Calculated properties

HSE12s run on Sc6GeS5 (C2/m), (0 1 0) face, 16.5 Å thick film finished: work function = 2.9 eV
GGA-PBEsol run on Rb2GeClIBr2 (Immm) (remark: doubtful: the cell and its end members may not have kept one structure) finished: enthalpy of mixing ΔH_mix from the Immm end members Rb2GeClBr3 and Rb2GeClI3 = 26.11 meV atom⁻¹
r2SCAN+rVV10 run on YScZnIn (F-43m) finished: mean density of states in a window of roughly ±0.2 eV centred on EF = 0.678 states/eV per atom, avg. Fermi velocity vF = 3.426 10⁵ m/s
r²SCAN run on MgFeRhPt (F-43m), (1 1 0) face, 6.4 Å thick film finished: nearest-neighbor distance averaged over all atoms = 2.584 Å, film thickness measured between the outermost atomic centers = 4.956 Å, minimum interatomic distance = 2.519 Å